Computed values

ωB97M-V//ωB97X-D3(BJ) gives gaseous RhO2 (name: rhodium dioxide) a spin multiplicity of the ground state of 2.
ωB97M-V//ωB97X-D3(BJ) predicts that gaseous RuF2⁺ (cation of: ruthenium difluoride) has a spin multiplicity of the ground state of 4.
ωB97M-V//ωB97X-D3(BJ) predicts that gaseous WBr (name: tungsten monobromide) has a spin multiplicity of the ground state of 6.
ωB97M-V//ωB97X-D3(BJ) gives gaseous Y(MeCp)⁻ (anion of: (methylcyclopentadienyl)yttrium) a spin multiplicity of the ground state of 2.
ωB97M-V//ωB97X-D3(BJ) gives gaseous AsF⁻ (anion of: arsenic monofluoride) a spin multiplicity of the ground state of 2.
ωB97M-V//ωB97X-D3(BJ) gives gaseous Zn(OiPr)⁺ (cation of: isopropoxozinc) (remark: the ion is at best metastable) a spin multiplicity of the ground state of 1.
ωB97M-V//PBE0-D3(BJ) gives gaseous AgEt a ground-state spin multiplicity of 1.
ωB97M-V//ωB97X-D3(BJ) gives gaseous ReO2(OH) (name: hydroxodioxorhenium) a spin multiplicity of the ground state of 1.
ωB97M-V//ωB97X-D3(BJ) predicts that gaseous NbO(NH2)2⁻ (anion of: diamidooxoniobium) has a spin multiplicity of the ground state of 1.
ωB97M-V//ωB97X-D3(BJ) predicts that gaseous Si(SiCl3)⁻ (anion of: (trichlorosilyl)silicon) has a spin multiplicity of the ground state of 3.
ωB97M-V//ωB97X-D3(BJ) predicts that gaseous Co(OAc) (name: (acetato)cobalt) has a spin multiplicity of the ground state of 3.
ωB97M-V//ωB97X-D3(BJ) predicts that gaseous Ru(PF3)2⁺ (cation of: bis(trifluorophosphine)ruthenium) has a spin multiplicity of the ground state of 2.
ωB97M-V//PBE0-D3(BJ) gives gaseous As(NMe2)2 a ground-state spin multiplicity of 2.
ωB97M-V//ωB97X-D3(BJ) gives gaseous VO(OMe) (name: methoxooxovanadium) a spin multiplicity of the ground state of 3.
ωB97M-V//PBE0-D3(BJ) gives gaseous As(NMe2) (remark: spin-contaminated; a ground state's spin is unsure) a ground-state spin multiplicity of 1.
ωB97M-V//PBE0-D3(BJ) gives gaseous PH2 a ground-state spin multiplicity of 2.
ωB97M-V//ωB97X-D3(BJ) predicts that gaseous Ni(SiH2Cl)(tmeda)Cl (tmeda: tetramethylethylenediamine) has a ground-state spin multiplicity of 1.
ωB97M-V//ωB97X-D3(BJ) gives gaseous Ru(allyl)Cl(CO)⁻ (anion of: (allyl)(carbonyl)chlororuthenium) a spin multiplicity of the ground state of 2.
ωB97M-V//PBE0-D3(BJ) gives gaseous Cr(CO)4 a ground-state spin multiplicity of 1.
ωB97M-V//ωB97X-D3(BJ) gives gaseous WF3(NH2) (name: amidotrifluorotungsten) a spin multiplicity of the ground state of 1.
ωB97M-V//ωB97X-D3(BJ) gives gaseous CuCl(OH)⁺ (cation of: chloro(hydroxo)copper) (remark: a ground state's spin is unsure) a spin multiplicity of the ground state of 3.
ωB97M-V//ωB97X-D3(BJ) gives gaseous HfClBr (name: bromochlorohafnium) (remark: spin-contaminated) a spin multiplicity of the ground state of 1.
ωB97M-V//ωB97X-D3(BJ) predicts that gaseous RuF2(CO)2⁺ (cation of: dicarbonyldifluororuthenium) has a spin multiplicity of the ground state of 4.
ωB97M-V//ωB97X-D3(BJ) gives gaseous Rh(Me-amd)(CO)⁺ (cation of: carbonyl(N,N'-dimethylacetamidinato)rhodium) a spin multiplicity of the ground state of 2.
ωB97M-V//ωB97X-D3(BJ) predicts that gaseous ReOF2⁺ (cation of: difluorooxorhenium) (remark: a ground state's spin is unsure) has a spin multiplicity of the ground state of 3.
ωB97M-V//PBE0-D3(BJ) gives gaseous AuMe3(PF3) a ground-state spin multiplicity of 1.
ωB97M-V//ωB97X-D3(BJ) predicts that gaseous MoH2F2⁻ (anion of: difluorodihydridomolybdenum) (remark: a ground state's spin is unsure) has a spin multiplicity of the ground state of 4.
ωB97M-V//ωB97X-D3(BJ) gives gaseous Ru(C2H4)(CO)2 (name: dicarbonyl(ethylene)ruthenium) a spin multiplicity of the ground state of 1.
ωB97M-V//ωB97X-D3(BJ) gives gaseous TiF(NH2) (name: amidofluorotitanium) a spin multiplicity of the ground state of 3.
ωB97M-V//ωB97X-D3(BJ) predicts that gaseous MnH2⁺ (rearranged, cation of: manganese dihydride) has a spin multiplicity of the ground state of 5.
ωB97M-V//ωB97X-D3(BJ) gives gaseous MoCpMe(CO)⁻ (anion of: carbonyl(cyclopentadienyl)(methyl)molybdenum) a spin multiplicity of the ground state of 2.
ωB97M-V//ωB97X-D3(BJ) gives gaseous FeH⁻ (anion of: iron monohydride) a spin multiplicity of the ground state of 5.